Computed values

r2SCAN predicts that Bi₆Ba₅O₁₈ in C2/m has a shear modulus of 68 GPa and a Young's modulus of 172 GPa. r2SCAN+U gives Ta₂TiCoO₈ in C2/m a shear modulus of 103 GPa and a Young's modulus of 266 GPa. r2SCAN+rVV10 predicts that HgZn2AsI3 in Pmm2 has a shear modulus of 11 GPa and a Young's modulus of 28 GPa. r2SCAN gives RuBiF₆ in R3̄ a shear modulus of 15 GPa and a Young's modulus of 36 GPa. r2SCAN predicts that TiYSbO₆ in P312 has a shear modulus of 75 GPa and a Young's modulus of 195 GPa. PBEsol gives CoHoSi in Pnma a shear modulus of 71 GPa and a Young's modulus of 180 GPa. r2SCAN predicts that Mg₁₃GeO₁₂ in R3̄m has a shear modulus of 118 GPa and a Young's modulus of 282 GPa. r2SCAN predicts that AlW₃ in Fm3̄m has a shear modulus of 72 GPa and a Young's modulus of 198 GPa. r2SCAN predicts that MnCaB₄ in P4/mmm has a shear modulus of 114 GPa and a Young's modulus of 273 GPa. r2SCAN gives V5PS3 in Cm a shear modulus of 86 GPa and a Young's modulus of 199 GPa. r2SCAN+U predicts that Ti₃FeCu₃TbO₁₂ in R3̄ has a shear modulus of 121 GPa and a Young's modulus of 307 GPa. r2SCAN predicts that Cs₃Ca₂Mo₂O₁₂As in C2/c has a shear modulus of 23 GPa and a Young's modulus of 59 GPa.